Computed values

CoAsTe [Pmn21]; LDA; density of states within about 0.2 eV of the Fermi level: 0.304 states/eV per atom
Zn2GaAl [C2/m]; r²SCAN+SOC; formation energy: 0.1 eV per atom